Computed values

Formula, Space group, Method, Result
SrAsH, Cmcm, DFT-PBEsol, superconducting coherence length in the clean limit 105 nm; electron–phonon coupling constant times mean square phonon energy 700 meV²; Fermi-surface variation of the superconducting energy gap Δ 99 %; λL (clean limit) 82 nm; logarithmic average phonon frequency ω_log 12.4 meV
MnP-type tungsten phosphide, -, DFT-PBEsol, superconducting coherence length in the clean limit 626 nm; electron–phonon coupling constant times mean square phonon energy 270 meV²; λL (clean limit) 63 nm; logarithmic average phonon frequency ω_log 19.3 meV